Task: estimate the r2SCAN meta-GGA result for HfW2VN2 (space group No. 99) (under 8 GPa pressure).
Answer: density of states within about 0.2 eV of the Fermi energy 0.388 states/eV per atom

Task: estimate the BLYP result for L12 Pd3Fe.
Answer: density of states within about 0.2 eV of the Fermi energy 0.909 states/eV per atom, spin polarization around the Fermi energy -55.67 % and largest atomic spin magnetic moment 3.382 Bohr magnetons
In experiments on it, the ordered moment is 2.73 μB (Cu3Au type, for Fe, 300 K, neutron diffraction and magnetization).